(101) tetragonal rutile vanadium dioxide surface, 9.5-Å-thick slab; GGA-PBEsol; workfunction: 4.93 eV; vs observed: VO2 (P21/c): work function = 4.81 eV
Zr2PS2 [R-3m], atomically thin sheet, 1-layer; BEEF-vdW; workfunction: 5.77 eV
(010) Ga2Sr2Ge surface [C2/m], 8.4-Å-thick slab; HSE; workfunction: 3.33 eV
(11-20) InCuAg4 surface [P3m1], 5.9-Å-thick slab; r²SCAN; workfunction: 4.27 eV
VAu3 [P63/mmc], (10-10) surface, 9.9 Å film; LDA (remark: not the ground state); workfunction: 5.24 eV
(10-11) Zn3Ni2Pd2 surface [R-3m], 10.5-Å-thick slab; r²SCAN; workfunction: 4.22 eV
(10-10) Bi2NiAu surface [P-3m1], 3.8-Å-thick slab; r²SCAN (remark: doubtful); workfunction: 4.24 eV
(100) Co3RhMn4 surface [I4/mmm], 4.0-Å-thick slab; HSE; workfunction: 3.82 eV
(100) IrZrBa surface [P4/nmm], 9.3-Å-thick slab; r²SCAN; workfunction: 2.63 eV
TaZr2S6, atomically thin sheet; r²SCAN; workfunction: 5.26 eV
(11-20) AuTa4C2As surface [P-6m2], 8.1-Å-thick slab; HSE; workfunction: 4.15 eV
BaPdSn [P213], (001) surface, 14.2 Å film; GGA-PBEsol; workfunction: 3.35 eV
(100) AlCo2Zr2 surface [Immm], 4.0-Å-thick slab; LDA; workfunction: 4.35 eV
(010) Pd2B surface [Pnnm], 12.7-Å-thick slab; r²SCAN; workfunction: 4.49 eV
(100) AlAg7 surface [I4/mmm], 6.1-Å-thick slab; EV93; workfunction: 3.67 eV
SnZrS2Te2 [Pm], atomically thin sheet, 1-layer; LDA (remark: doubtful); workfunction: 5.61 eV
(100) V2Ti3ZrC6 surface [C2/m], 13.7-Å-thick slab; BLYP; workfunction: 3.66 eV
CuZn3Ga [Cmcm], (010) surface, 11.5 Å film; HSE; workfunction: 4.00 eV
(100) IrCs2ClBr5 surface [I4mm], 11.0-Å-thick slab; GGA-PBEsol; workfunction: 5.86 eV
(11-20) NiPdCo2 surface [P-6m2], 5.1-Å-thick slab; HISS (remark: doubtful: the cells may be in different spin or electronic states, so their differences needn't come from the stated change); workfunction: 4.36 eV
(10-10) GaMg2 surface [R32], 6.2-Å-thick slab; r²SCAN; workfunction: 3.55 eV
(010) MoSc5N6 surface [C2/m], 4.7-Å-thick slab; r²SCAN (remark: doubtful); workfunction: 2.34 eV
(0001) Bi8Pd3Pt surface [R-3], 7.8-Å-thick slab; optB88-vdW (remark: doubtful); workfunction: 4.22 eV
(100) NiHfSi3 surface [Cmmm], 7.7-Å-thick slab; r²SCAN; workfunction: 4.57 eV